Simulation summary

[DFT-r2SCAN] amorphous Ga-Zn oxide (Ga:Zn = 5:1), Ga atom (bonded to 4 O; 3.98 Å from the defect) at interstitial H (charge -1; as a hydroxyl; nearest metals Ga at 2.3 Å, Ga at 2.5 Å, Ga at 2.6 Å, Zn at 2.7 Å and Ga at 2.9 Å) (remark: not checked against measurements; a learned potential made the glass; metals trap two of the electrons; without the cell's charged background, about 0.2 eV higher per unit of positive charge; with the core hole its sign may differ): Ga 1s XPS binding energy shift (initial-state approximation) referenced to the mean of all Ga sites in the defect-free film = -0.18 eV, initial-state Ga 1s core-level binding energy shift relative to the same atom in the defect-free structure = -0.20 eV
[DFT-r2SCAN] a-InGaO (In:Ga = 2:1), Ga atom (bonded to 5 O; 2.57 Å from the defect) at an O vacancy (charge +2; the missing O was bonded to 1 In and 2 Ga; nearest metals Ga at 2.1 Å, In at 2.2 Å, Ga at 2.6 Å, Ga at 2.8 Å and In at 3.6 Å) (remark: not checked against measurements; a learned potential made the glass; includes a lasting rearrangement of the glass; without the cell's charged background, about 0.2 eV higher per unit of positive charge; with the core hole its sign may differ): Ga 1s XPS binding energy shift (initial-state approximation) referenced to the mean of all Ga sites in the defect-free film = 0.21 eV, initial-state Ga 1s core-level binding energy shift relative to the same atom in the defect-free structure = 0.39 eV